Computed values

## C1 Cr1 N1 Zr1 in R3m, (11-20) facet, 9.4 Å thick film
r2SCAN results
remark: not the ground state; doubtful
work function: 3.13 eV

## monoclinic magnesium tungsten oxide, rhenium substitutional on tungsten (ReW), 1 out of 4
DD-r2SCANH results
remark: doubtful: differences from other cells or methods may come from unequal k-meshes, smearings or other settings
largest spin moment on one atom: 0.493 μB

## F5 K1 Zr1 in Immm
vdW-DF2 results
remark: doubtful: it includes the strain energy of another functional's geometry
formation energy: -3.78 eV/atom

## Hf1 O8 Si1 Ti2 in Imm2, (010) facet, 9.7 Å thick film
PBEsol results
electron affinity: 5.78 eV

## Bi4 Se1 Y5 in I4/m
SevenNet-l3i5 (machine-learned potential) results
elastic constant C44: 11.90 GPa
Poisson's ratio (Hill average): 0.300
longitudinal speed of sound in a polycrystal: 3.296 km/s
transverse speed of sound in a polycrystal: 1.763 km/s
elastic Debye temperature: 187.8 K

## In1 N3 Sc1 Y1 in P2/m, carbon substitutional on nitrogen (CN) (next to 3 In, 1 Sc and 2 Y), 1 out of 12
HSE06 results
substitution energy: 3.89 eV

## Al2 Mg1 O6 Ti1 in R3, sulfur substitutional on oxygen (SO) (site 1 of 2), 1 out of 24
MACE-MPA-0+D3(BJ) (machine-learned potential) results
substitution energy: 4.89 eV

## CaIrSn3 in I4mm, (100) surface, 7.1 Å film
LDA results
remark: doubtful: it includes the strain energy of another functional's geometry
surface energy: 0.93 J/m2

## Ag1 Ca5 Pd4 in P4/mmm, (110) facet, 5.0 Å thick film
r2SCAN+SOC results
work function: 2.77 eV

## Ag3Cu, (110) film, about 8 Å thick ({100} on the underlying cubic axes)
PBEsol results
remark: doubtful
work function: 4.35 eV

## Al5 Ta1 Zn2 in C2/m
r2SCAN results
formation energy: -0.09 eV/atom

## B2 C1 Rh2 Y1 in Fmmm
r2SCAN results
elastic Debye temperature: 400.5 K